DFT results

PbSnTe2 in P4/mmm, (100) surface, ending in half a plane of PbTe over SnTe by r²SCAN+rVV10 → surface relaxation Δz of the outer Pb atoms (relative to the slab center, outward positive) -0.24 Å, surface relaxation Δz of the outer Te atoms (relative to the slab center, outward positive) -0.12 Å
Ti6CO3N2 in C2/m, (001) surface, ending in Ti over O, Ti and C and, on the other side, ending in N over Ti, O, Ti and N by r²SCAN → average surface energy of the two slab faces 2.37 J/m², average isotropic surface stress (positive = tensile) 2.5 N/m
F5 Li1 Se1 in #9, point defect O(F), 4a site at (0.33, 0.48, 0.3) by r²SCAN with HSE06 band edges → no. of unpaired electrons for defect charge +1 0.00, no. of unpaired electrons for defect charge 0 1, no. of unpaired electrons for defect charge -1 0.00
B2 S4 Sr1 in #14, point defect Cl(S), atomic position 4e: 0.27, 0.01, 0.86 by r²SCAN with HSE06 band edges (remark: further charges may be stable) → charge-state transition level (1-/1+) referenced to the VBM 2.06 eV, charge-state transition level (1-/1+) under the CBM 1.76 eV
S3 Sb16 Se21 in #2, point defect V(Se), Wyckoff 2i, at 0.39 0.7 0.71 in direct coordinates by DD-RSH-CAM (remark: further charges may be stable) → charge-state transition level (0/2+) referenced to the VBM 0.89 eV, charge-state transition level (0/2+) under the CBM 0.54 eV
Bi2Fe0.5Al3.5O9 in #55, random solid solution by r²SCAN+U → alloy mixing energy E_mix 5.5 meV/atom, interaction parameter Ω 0.188 eV per shared site, total spin moment per atom 0.00 μB/atom, ρ 6.23 g/cc, (V − V_Vegard)/V_Vegard 0.0 %
ZnAl2Se4 (zinc aluminum selenide) in #82 by r²SCAN with HSE06 band edges → p-type Fermi-level pinning energy relative to the valence band maximum 0.90 eV, n-type Fermi-level limit below the conduction band edge 0.43 eV
silicon-I, H(i)–H(i) by HSE06 → M_tot (q = 0) 0 Bohr magnetons
(001) Li1 N1 Sr1 surface in #131, top layer half a plane of LiN, then Sr, from the bulk band edges by HSE06 → IP 2.0 eV
(10-11) Nb3 O6 Zr1 surface in #148, top layer O, then O and ZrNb by r²SCAN → scalar surface stress ½ Tr f (positive if tensile) -0.3 N/m
cerussite (lead carbonate) in #62, point defect Bi(Pb), optimal growth conditions for forming the defect by r²SCAN with HSE06 band edges (remark: further charges may be stable) → defect formation energy at mid-gap -0.10 eV
zinc-blende BeS in F-43m, interstitial S by HSE06 → charge-state transition level (1+/2+) referenced to the VBM 0.39 eV, charge-state transition level (1+/2+) under the CBM 3.70 eV, charge-state transition level (0/1+) referenced to the VBM 0.78 eV, charge-state transition level (0/1+) under the CBM 3.31 eV
Ca1 O6 Sc2 Ti1 in #146, point defect Tm(Ca), optimal growth conditions for forming the defect by r²SCAN with HSE06 band edges (remark: further charges may be stable) → defect formation energy ΔHD,q (q = +1, EF = EV) -3.93 eV, defect formation energy ΔHD,q (q = 0, EF = EV) 0.18 eV
SrBiS2F in P4/nmm, Li on Sr's site by HSE06 (remark: further charges may be stable; By its imaginary polar vibration the perfect crystal would distort at 0 K, and these numbers are for the undistorted form) → charge-state transition level (1-/0) referenced to the VBM 0.00 eV, charge-state transition level (1-/0) under the CBM 1.22 eV
W0.762Mo0.238Si2 in I4/mmm, random alloy by r²SCAN → average W–Si nearest-neighbor distance 2.61 Å, average Mo–Si nearest-neighbor distance 2.61 Å
double perovskite Ba2YSbO6 in Fm-3m, K on Ba's site by r²SCAN with HSE06 band edges (remark: further charges may be stable) → no-phonon line energy for electron trapping by the defect in charge state 0 5.12 eV, lattice reorganization energy λ (e⁻ capture, initial q = 0) 1.02 eV, mean phonon energy ħω for electron capture at q = 0 51 meV, Huang–Rhys factor S (lower bound, electron capture, q = 0) 20.1, classical barrier height Eb for radiationless electron capture at defect charge 0 4.12 eV, emission maximum assuming radiative electron capture by a center of charge 0 4.10 eV
wurtzite GaN in P63mc, interstitial H by r²SCAN → charge-state transition level (1-/1+) referenced to the VBM 2.22 eV
(100) spinel magnesium gallate surface in #227, top layer half a plane of Mg, then 2 O, from the bulk band edges by r²SCAN → IP 6.9 eV
(110) cubic barium tin oxide surface, top layer half a plane of O, then BaSnO, from the bulk band edges by r²SCAN → IP 6.8 eV; vs lab value: BaSnO3 (Pm-3m): ionisation energy = 7.01 eV
LaScGa2Al2 in P-3m1, (10-10) surface, ending in half a plane of LaSc over GaAl by r²SCAN → surface energy 1.3 J/m²
MgSO4 in Pnma, N on O's site, site 4c at 0.35 0.25 0.46, in the growth that favours it most by r²SCAN with HSE06 band edges → defect formation energy at mid-gap 2.53 eV
Bi6 O12 Se1 in #148, point defect Mg(Bi), in equilibrium with the host's decomposition products by r²SCAN with HSE06 band edges (remark: further charges may be stable) → defect formation energy ΔHD,q (q = +1, EF = EV) 0.34 eV, defect formation energy ΔHD,q (q = -1, EF = EV) 2.13 eV
(100) La5 P2 Si2 surface in #64, top layer P, then 2 La by r²SCAN+rVV10 → E_vac − EF 3.3 eV
β-gallium(III) oxide, S(O)–Ti(Ga) by HSE06 → binding energy Eb (positive = bound) for EF = Ev + Eg/2 -0.32 eV, binding energy Eb (positive = bound) for n-type limit, EF = Ec -0.18 eV, binding energy Eb (positive = bound) for neutral defects -0.18 eV
NaYO2 in C2/c, (24-1) surface, ending in NaYO2 over NaYO2, from the bulk band edges by r²SCAN → IP 4.9 eV
Lu1 O2 Rb1 in #166, point defect Ba(Rb) by r²SCAN with HSE06 band edges (remark: further charges may be stable) → no. of unpaired electrons for defect charge +1 0.00, no. of unpaired electrons for defect charge 0 1
(100) Hf1 P1 Ta2 surface in #63, top layer Hf1 P1 Ta2, then Hf1 P1 Ta2 by r²SCAN → E_vac − EF 3.7 eV
BaMgTe2 in Pnma, interstitial Mg, in the growth that favours it most by r²SCAN+rVV10 with HSE06 band edges (remark: further charges may be stable) → defect formation energy at mid-gap 0.58 eV
Al2 Si1 Te1 in #122, point defect B(Si) by HSE06 → charge-state transition level (1-/0) referenced to the VBM 0.04 eV, charge-state transition level (1-/0) under the CBM 1.54 eV
Li2 Mg2 O12 S3 in #60, point defect O(i) by r²SCAN with HSE06 band edges → no. of unpaired electrons for defect charge +1 1, no. of unpaired electrons for defect charge 0 0.00, no. of unpaired electrons for defect charge -1 1, no. of unpaired electrons for defect charge -2 0.00
BaGe2 in Pnma, Ga on Ge's site, site 4c at 0.42 0.25 0.59, in the growth that favours it most by r²SCAN with HSE06 band edges → defect formation energy ΔHD,q (q = 0, EF = EV) 0.82 eV, defect formation energy ΔHD,q (q = -1, EF = EV) 1.08 eV
TaS3 (tantalum trisulfide) in #12 by r²SCAN+rVV10 → layer exfoliation energy 20.1 meV/Å^2, E_exf per atom 42 meV/atom, monolayer density of states at the Fermi level 0.10 per eV per atom, single-layer work function Φ 4.71 eV, geometric thickness of one layer (without vdW radii) 7.41 Å